Calculated properties

At the r2SCAN meta-GGA level, CsSbB2O6 in Pna2_1, orthorhombic shows a crystallographic density Dx of 4.56 g/cm3, an energy relative to competing phases of 15 meV atom⁻¹ and a cohesive energy of 5.46 eV/atom.